Formula	Space group	Case	Method	Remark	Result
3-hexyne adsorbed on bare monoclinic WO3(001)	-	coverage 0.92 per nm², intact	r2SCAN+rVV10	the gap nearly closes, so it's sensitive to the cell and method	shortest C_ads–O_surf bond distance 1.35 Å; largest adsorption-induced change in C-C bond length 0.145 Å
TaSi2 (tantalum disilicide)	P6222, No. 180	Pt solute, chemical-potential range limited by precipitation of the pure elements or by vacancies forming spontaneously, without other compounds as competing phases	PBEsol on r2SCAN geometries	not checked against measurements	equilibrium E_a for interstitial diffusion from the ground-state site, Ta-rich 4.75 eV; equilibrium E_a for interstitial diffusion from the ground-state site, Si-rich 4.39 eV
amorphous InGaZnO4	-	O atom (bonded to 1 In, 2 Ga and 1 Zn; 3.50 Å from the defect) at interstitial H (charge +1; as a hydroxyl; nearest metals In at 2.5 Å, In at 2.7 Å, Ga at 2.7 Å, Ga at 2.9 Å and In at 3.1 Å)	r2SCAN	such values missed their lab check; a learned potential made the glass	C_Q(¹⁷O) 2.37 MHz; asymmetry η_Q of the quadrupole coupling tensor 0.49
GaN (gallium nitride)	-	interstitial hydrogen atom, charge +1, C3v symmetry, local vibrational mode: the highest of 2, mainly a stretch of N-H	RPBE at r2SCAN's lattice	-	ν_harm 3537 1/cm
H-covered AlN(0001) with a 2×2 N-adatom reconstruction	-	reaction InCH3(g) → InCH3* (adsorption of a growth species), cell cross-section 1.00 nm² parallel to the surface	rev-vdW-DF2//r2SCAN+rVV10	not checked against measurements; a bond of the slab itself opens	adsorbate binding energy E_b (negative if bound) -1.22 eV
rhombohedral aluminium fluoride	-	interstitial chlorine atom	DD-RSH-CAM	the guest may have taken a host atom's site; this charge state isn't settled	shortest Cl–F bond length, q = +5 1.48 Å
beta-silicon nitride	-	germanium diffusing interstitially, path: the lowest for long-range travel along one line, charge 0	PBEsol	not checked against measurements	migration energy barrier 0.07 eV; volume of migration, defined as +∂E_m/∂p -0.4 Å3; strain derivative of the migration barrier for biaxial strain in the (001) plane (tensile positive) -12 meV/%; change in migration barrier per unit tensile strain, uniaxial stress along [100] -3 meV/%
a-SiO2 surface, OH coverage 4.1 nm⁻²	-	etch step (*O)2SiF(OH) + HF(g) + NH3(g) → (*O)SiF2(OH) + *OH + NH3(g) (HF breaking the Si-O back bond, with NH3 as the proton's relay), initial Si site coordination: 1 F at 1.59 Å + 3 O at 1.59/1.61/1.63 Å, A_cell = 1.45 nm²	rev-vdW-DF2//r2SCAN+rVV10	r2SCAN+rVV10 missed its lab check on barriers; one patch of a glass that a learned potential made; one site of one small amorphous model; the reference surface relaxed to a lower form; the surface is metastable, as it has a lower form	forward activation barrier starting from the adsorbed reactant 0.58 eV; apparent activation barrier relative to the separated reactants -0.94 eV; energy barrier of the back reaction from an intermediate 0.28 eV